DFT results

CaScAl (P63/mmc) by r2SCAN → nearest-neighbour bond length d(Sc–Al) 2.94 Å, smallest calcium–calcium separation d<sub>min</sub> 3.34 Å
K3NaPu2O6 (C2/m) by HSE06 → calculated smallest valence-to-conduction band separation at the same k-point 2.89 eV
YRh<sub>4</sub>CuSn<sub>2</sub> (No. 166) by r2SCAN → volume 16.4 Å³ per atom
K(UO<sub>2</sub>)<sub>2</sub>(C<sub>2</sub>O<sub>4</sub>)<sub>2</sub>(OH)·2H<sub>2</sub>O (No. 11) by r2SCAN+U → m*<sub>h</sub> (4° off [10−1]) 1.4 m₀, hole effective mass along the b axis 6.5 m₀, m<sub>h</sub> at 25° to the (100) plane normal 28 m₀
InVO<sub>2</sub> (No. 12) by HSE06 → calculated E<sub>gap</sub> 0.00 eV
SrPd<sub>2</sub>As<sub>2</sub> (No. 139) by r2SCAN → R at λ = 450 nm 40 %, R at λ = 550 nm 43 %, R at λ = 633 nm 51 %, R at λ = 650 nm 54 %
Sr<sub>2</sub>In<sub>3</sub>Sn (No. 8) by r2SCAN → electron occupation of the 5p subshell per tin atom 3.2, occupied Sn 5p band center relative to the Fermi level -2.49 eV
Zr<sub>5</sub>Ga<sub>2</sub>C<sub>3</sub> (No. 166) by r2SCAN → L* value 74, color coordinate a* 2, CIELAB b* 2, metric chroma C*<sub>ab</sub> 3
BaCoIrAs2 (I-4m2) by r2SCAN → volume 21.0 Å³ per atom
Y<sub>2</sub>CmN<sub>3</sub> (No. 164) by r2SCAN → calculated E<sub>gap</sub> 0.00 eV
BaPtIn (No. 198) by r2SCAN → Fermi-level DOS including spin-orbit effects 0.55 per eV per atom
Sr<sub>3</sub>Nb<sub>2</sub>O<sub>8</sub> (No. 166) by r2SCAN (remark: elastically unstable) → second-order elastic constant C<sub>11</sub> 107 GPa, second-order elastic constant C<sub>12</sub> 47.4 GPa, second-order elastic constant C<sub>13</sub> 72.1 GPa, second-order elastic constant C<sub>33</sub> 221 GPa, second-order elastic constant C<sub>44</sub> -6.2 GPa, second-order elastic constant C<sub>14</sub> -0.2 GPa